Calculated properties

According to a mean-field microkinetic model on rev-vdW-DF2 (worse than guessing on published processes), the NiCl₂/HCOOH thermal ALD process for Ni on Ni(111) (doses: 10 Pa for 2 s then 100 Pa for 10 s, with 5 s purges) (remark: this model missed its lab check; growth may be false or begin too cold, as the functionals may put it too far downhill; may miss an oxide, with no Hubbard U; the precursor would condense; the film may be impure) has a highest temperature of the ALD window (scanned from 50 to 400 °C) of 350 °C.

According to B3LYP-D4/C-PCM, the fourth transition state in the aqueous cleavage of the B-N bond of B(NH2)2-NHB(NH2)2 (a cluster model of boron nitride) by water (3 further explicit waters, in pure water, associative path; at this point: B-N breaks) has a B-N distance (bond to the leaving group) of 2.084 Å and a magnitude of the imaginary frequency of 249 cm-1.

According to r2SCAN ΔSCF on r2SCAN+rVV10 geometries, an I atom (in I3Ti; bonded to Ti, and to Ir of the surface; one of 2 alike) of reacted TiI4 (split into I3Ti (on Ir and O) and I (on Ir)) on Ir(111) with one fcc-bound O atom per four top-layer Ir atoms (2×2 periodicity) (coverage 0.98 × 10¹⁴ cm⁻²) (remark: not checked against measurements; other products may be lower) has a core-level I 3d5/2 binding-energy shift (relative to I bonded to Ti in gaseous titanium tetraiodide, after adding the adsorbate-free surface's work function) of -1.54 eV, an initial-state part of the I 3d5/2 shift (relative to I bonded to Ti in gaseous titanium tetraiodide, after adding the adsorbate-free surface's work function) of 0.67 eV and a final-state (screening) part of the I 3d5/2 shift (relative to I bonded to Ti in gaseous titanium tetraiodide, after adding the adsorbate-free surface's work function) of -2.21 eV.

At the HSE06 ΔSCF level, an Al atom (bonded to 4 O at 1.76 to 1.95 Å and 1 Zr at 3.20 Å; 1.8 Å from the defect's centre; 1.0 Å into the amorphous Al2O3 from the interface) at an O vacancy (charge +1; spin moment 1 μB; 0.5 Å into the amorphous Al2O3 from the interface) in a stack of amorphous ZrO₂ on an amorphous Al₂O₃ substrate (remark: atoms' shifts narrowly missed their lab check; one small model of the interface; the mean of any spin-split line; includes a move of the unpaired electrons, which photoemission may not show; the frozen core made Al's shifts 12% off in test molecules) shows a core-level Al 2p binding-energy shift (relative to the same atom without the defect) of -0.42 eV.

According to HSE06 hybrid DFT, a Be dopant on an Al site (Be_Al) in α-Al₂O₃ (R-3c) (charge 0, spin 1/2, about C1 symmetry, nucleus: Al with 6 O at 1.82 to 1.97 Å, 1.87 Å from the atom with the most spin) (remark: the isotropic part lacks core polarization) has a principal ²⁷Al hyperfine value (smallest in size) of -22.8 MHz, a principal ²⁷Al hyperfine value (middle in size) of -25.9 MHz and a principal ²⁷Al hyperfine value (largest in size) of -26.7 MHz.

According to r2SCAN meta-GGA, Ni substituting for Si at the (131) twin boundary in C54 TiSi2 (substituting on the most open Si site, one solute atom per 0.73 nm², with a the shortest axis and c the longest) (remark: not checked against measurements) has a segregation energy from a substitutional site in bulk TiSi2 (negative if bound) of -1.24 eV.

At the LDA on r2SCAN+rVV10 geometries level, the 10-cation-layer rutile (P42/mnm) TiO₂(001) slab in vacuum (8 adsorbed HF per face in a 2×2 cell (84 Å²)) (remark: not checked against measurements) shows a surface energy (mean of both faces, relative to the crystal and free HF at 0 K) of -1.3 J/m² and an energy change from the bare film (per HF taken up, negative if favorable) of -1.900 eV.

At the r2SCAN meta-GGA level, a Zn atom (bonded to 5 O; 3.17 Å from the defect) at an O vacancy with one H 2.4 Å away (charge -1; as H on metal; the missing O was bonded to 4 Zn; the metals nearest to the vacant site are Zn at 1.6 Å, Zn at 1.6 Å, Zn at 1.8 Å, Zn at 2.3 Å and Zn at 3.2 Å) in a-GaZnO (Ga:Zn = 1:5) (remark: such values missed their lab check; a learned potential made the glass; the structure isn't a minimum in HSE06; it may ionize in a larger cell; metals trap two of the electrons, and in HSE06 such forms are almost never as stable as charge +1) shows a quadrupole coupling C_Q of ⁶⁷Zn of -9.2 MHz and a field-gradient asymmetry η of 0.65.

According to ωB97M-V//r2SCAN+rVV10, CH₄ on Si(100)-(2×1) with each dimer atom capped by a single Br (intact molecule, surface coverage 0.85 nm^-2) (remark: not checked against measurements) has an adsorption energy (negative if bound) of -0.14 eV.

According to PBE0-D3(BJ)//ωB97X-D3(BJ), the gas-phase dissociative electron attachment e⁻ + ScCl2(NMe2) → ScCl2⁻ + NMe2 (remark: not checked against measurements) has a thermochemical threshold energy at 0 K of 2.38 eV.

At the RPBE ΔSCF on r2SCAN+rVV10 geometries level, a surface Ti atom (bonded to 2 H and 9 Ti, and to 2 C of the adsorbate; 0.5 Å above the adsorbate-free surface's top heavy atom) beside reacted SiMe3(NHSiMe3) (split into C6H12NSi2 (on Ti) and 7 × H (on Ti)) on bare Ti(0001) surface (coverage 0.84 × 10¹⁴ cm⁻²) (remark: its lab check passed, but had no case like this; other products may be lower) shows a core-level Ti 2p3/2 binding energy (from the Fermi level, calibrated to one measured line) of 454.06 eV and a core-level Ti 2p3/2 binding-energy shift (relative to the substrate's own line) of 0.32 eV.

According to r2SCAN with half a core hole, an O atom (neighbours In at 2.08 Å (which has 5 O), In at 2.14 Å (6 O), In at 2.21 Å (6 O), In at 2.30 Å (6 O)) in a-InZnO (In:Zn = 5:1) (quenched sample no. 5, free of defects, convolved with a 1 eV broadening function, energies calibrated on the observed peak of ZnO) (remark: not checked against measurements; a learned potential made the glass) has a peak cross-section of the O K-edge absorption (1st of 2 peaks) of 1.28 Mb and a peak cross-section of the O K-edge absorption (2nd of 2 peaks) of 0.87 Mb.

At the harmonic transition-state theory on r2SCAN+rVV10//rev-vdW-DF2 level, the reaction Al(CH3)2Cl* → Al(CH3)Cl* + CH3* on Al-terminated RuAl(100) precovered with 1.9 tmm per nm² (1.07 nm² cell, tmm: trimethylenemethane) (remark: the same calculation in rev-vdW-DF2 missed its lab check on clean surfaces' barriers; the barrier may be too high, as the path starts above the reactants' lowest state; no saddle, and the path may rise further; may be too fast, as any rise to the separated fragments isn't counted) shows a log10 of the forward rate constant in s⁻¹ (200 °C) of 1.6, a log10 of the forward rate constant in s⁻¹ (300 °C) of 3.4, a log10 of the forward rate constant in s⁻¹ (400 °C) of 4.7 and a log10 of the reaction probability per collision from the gas (300 °C, if the layer doesn't block it) of 0.0.

At the RPBE//rev-vdW-DF2 level, the AlClI₂* → AlClI* + I* step on Al-terminated D0₂₃-ZrAl₃(110) (remark: this method puts whole depositions too far uphill) shows a reaction energy (each species adsorbed separately) of -0.26 eV.

At the GGA-PBEsol level, amorphous Ti36Si24C40 (melt-quenched) (remark: some light atoms bonded to each other; not fully relaxed; a learned potential made the glass) shows a density of states at the Fermi level of 0.40 states/(eV atom).

At the HSE06-D3(BJ)//r2SCAN+rVV10 with a ωB97M-V cluster correction level, the etch step (*Ge)(*GeH)2GeF + F(g) → (*GeH)2GeF2 + *Ge• (F• breaking the Ge-Ge back bond) on (110) surface of germanium with one H atop every top-layer Ge atom (in-plane supercell area: 1.36 nm2) (remark: not checked against measurements) shows a reaction energy (from the separated reactants to the product) of -2.97 eV.

At the r2SCAN meta-GGA level, Y₂O₃ (yttrium oxide) (Ia-3) (bixbyite, tensile strain along [110] with the remaining stresses zero) shows a Young's modulus (at small strain) of 178 GPa.

At the HSE06 hybrid DFT level, an ordinary Si-Si bond close to the interface of SiO₂ with Si₀.₇₅Ge₀.₂₅(001) coherently strained to Si (1.5 Å into the Si0.75Ge0.25 from interface 1, total charge 0, reaction: Si-Si + HF → Si-F + H-Si) (remark: one path at one site in one model; more than one step, with one saddle converged; not checked against measurements) shows an energy of the transition state relative to the neutral site alone and HF in the gas of 1.76 eV.

According to HSE06 hybrid DFT, a Cu dopant on a Zn site neighboring Li at an interstitial site (Cu_Zn–Liᵢ) in wurtzite ZnO (P6₃mc) (charge +1, spin 1/2, about C1 symmetry, nucleus: Cu with 4 O at 1.87 to 2.29 Å and 1 Li at 2.41 Å, part of the defect and with the most spin) (remark: transition-metal guests' couplings missed their lab check; the orbital term is left out, and may be large) has an axial ⁶³Cu hyperfine coupling b (A∥ = a + 2b) of -270 MHz.

According to HSE06 on r2SCAN geometries, a Zn atom (bonded to 4 O; 3.51 Å from the defect) at an O vacancy holding one H (charge -1; as H on metal; the missing O was bonded to 3 In; nearest metals In at 1.7 Å, In at 1.9 Å, In at 2.2 Å, In at 3.3 Å and In at 3.7 Å) in amorphous In-Zn oxide (In:Zn = 2:1) (remark: such values missed their lab check; a learned potential made the glass; it may ionize in a larger cell; metals trap two of the electrons, and in HSE06 such forms are almost never as stable as charge +1) has a quadrupole coupling C_Q of ⁶⁷Zn of 19.8 MHz.

According to r2SCAN meta-GGA, an O atom (bonded to 3 In and 1 Ga; 3.87 Å from the defect) at interstitial H (charge +1; as a hydroxyl; nearest metals In at 2.5 Å, Zn at 2.5 Å, Zn at 2.5 Å, Ga at 2.8 Å and Zn at 3.1 Å) in am-InGaZnO₄ (remark: not checked against measurements; a learned potential made the glass; without the cell's charged background, about 0.2 eV higher per unit of positive charge; with the core hole its sign may differ) has an initial-state O 1s binding-energy shift (relative to its element's mean in the defect-free film) of 0.37 eV and an initial-state O 1s binding-energy shift (relative to the same atom without the defect) of 0.12 eV.

At the PW6B95-D3(BJ)//ωB97X-D3(BJ) level, a ligand-transfer intermediate in the gas-phase reaction Pt(CH₂CHCH₂)₂ + BH₃ → PtH(CH₂CHCH₂) + BH₂CH₂CHCH₂ (spin multiplicity 1, containing both the breaking and the forming bonds) (remark: not checked against measurements) shows an enthalpy at 298 K relative to the separated reactants of -110.0 kJ/mol.

At the RPBE ΔSCF on r2SCAN+rVV10 geometries level, a Cl atom (in ClO2W; bonded to W) of reacted WO2Cl2 (split into ClO2W (on Cu) and Cl (on Cu)) on bare Cu(111) (coverage 1.14 per nm²) (remark: not checked against measurements; other products may be lower) shows a core-level Cl 2p3/2 binding-energy shift (relative to Cl bonded to W in gaseous WO2Cl2, after adding the adsorbate-free surface's work function) of -3.12 eV.

According to HSE06 hybrid DFT, a Ga dangling bond (backed by three N) with Zn in place of the Ga near the interface of Si3N4 on the polar faces of GaN (0.6 Å into the GaN from interface 1, the Ga face, (0001), of GaN against Si3N4) (remark: one site in one model) has a net spin moment (charge state 0) of 0.00 μB, a length of the Zn atom's shortest bond, to N (charge state 0) of 1.942 Å and an intrinsic atomic orbital (IAO) charge of the Zn atom (charge state 0) of 1.45 e.

At the HSE06 + transition-state theory with a kT/h prefactor level, an O vacancy near the interface of SiO₂ on the polar faces of GaN (3.0 Å into the amorphous SiO2 from interface 1, the Ga face, (0001), of GaN against SiO2, total charge 0, reaction: among the atoms of Si-Si + HF, a step that breaks Ga-F, Si-Si and O-H and forms Ga-H, Si-F and Si-F) (remark: one path at one site in one model; a more direct path may be much lower; more than one step, with one saddle converged; not checked against measurements) shows a log10 of the zero-point-corrected forward rate per second (at 125 °C) of -3.5, a log10 of the zero-point-corrected forward rate per second (at 400 °C) of 3.5, a log10 of the zero-point-corrected reverse rate per second (at 125 °C) of -18.5 and a log10 of the zero-point-corrected reverse rate per second (at 400 °C) of -5.4.

According to r2SCAN+rVV10, the ligand transfer O* + SiF4 → O-SiF3* + F*, which hands F to a top Mg atom (originally bonded to 5 O) on clean MgO(100) slab (in-plane supercell area: 1.41 nm2) (remark: not checked against measurements; a halogen has also taken the site of a surface O) has a reaction energy (from the separated reactants to the product, at the best site found) of -1.51 eV.

According to r2SCAN molecular dynamics, one impact of a neutral 35 eV Ar atom on Mo(110)(2×1)-O at half-monolayer coverage, threefold-hollow sites (along the surface normal, aimed 0.1 Å off the outermost atom (O), line of flight 0.10 Å from O located 1.1 Å above the top and 1.65 Å from Mo at the top, substrate at 0 K, depths positive below the host's highest atom, negative above) (remark: one trajectory, not a mean) has a kinetic energy of the projectile (at 73.2 fs) of 2.38 eV, a kinetic energy of the projectile (at 91.4 fs) of 2.56 eV, a kinetic energy of the projectile (at 109.5 fs) of 2.58 eV and a kinetic energy of the projectile (at 127.5 fs) of 2.57 eV.

At the ωB97X-D3(BJ) level, the reactant complex of the gas-phase abstraction RuCl2(CO)3 + CH3 → RuCl(CO)3 + CH3Cl (doublet) shows an entropy at 298 K and 1 bar relative to the separated reactants of -135.2 J/(mol K), a Ru-C distance (additional bond between the two reactants) of 2.10 Å, a Ru-C Mayer bond order (additional bond between the two reactants) of 0.96, a total Hirshfeld charge on the first reactant's atoms of 0.12 e and a net spin population on the first reactant's atoms of 0.99.

At the ωB97X-D3(BJ) level, the reactant complex of the gas-phase protolysis RuF5 + HCl → RuClF4 + HF (quartet) shows an entropy at 298 K and 1 bar relative to the separated reactants of -126.7 J/(mol K), a total Hirshfeld charge on the first reactant's atoms of -0.27 e and a net spin population on the first reactant's atoms of 3.00.

At the GGA-PBEsol level, Co (P6₃/mmc) (under uniaxial strain perpendicular to (0001), in-plane lattice parameters fixed) (remark: past the first instability in PBEsol) shows an in-plane normal stress (along [2-1-10], at the highest stress, positive in tension) of 14.3 GPa, an in-plane normal stress (perpendicular to [2-1-10] in the plane, at the highest stress, positive in tension) of 14.3 GPa, a shortest Co-Co distance (among the unstrained crystal's neighbours, at the highest stress) of 2.46 Å and a longest Co-Co distance (among the unstrained crystal's neighbours, at the highest stress) of 2.84 Å.

According to rev-vdW-DF2, the reaction Ni(iPr-amd)2* → Ni(CH3CH(CH2)NC(CH3)NCH(CH3)CH3)(iPr-amd)* + H* on Al/Ni-terminated NiAl(110) precovered with 0.6 iPr-amd per nm² (1.64 nm² cell, iPr-amd: N,N'-diisopropylacetamidinate) (remark: this method missed its lab check on clean surfaces' barriers; the layer rearranges into a higher form than its reference, and a lower one may exist) has an activation barrier from the adsorbed reactant of 0.98 eV.

At the binary-encounter-Bethe (BEB) theory on Hartree-Fock orbitals with an ωB97M-V threshold level, gaseous Zr(OtBu)2 (name: bis(tert-butoxo)zirconium) (remark: not checked against measurements; spin-contaminated) shows an electron-impact ionization rate coefficient (Maxwellian electrons, kT = 2 eV) of 3.3e-15 m³/s, an electron-impact ionization rate coefficient (Maxwellian electrons, kT = 3 eV) of 1.3e-14 m³/s and an electron-impact ionization rate coefficient (Maxwellian electrons, kT = 5 eV) of 5.2e-14 m³/s.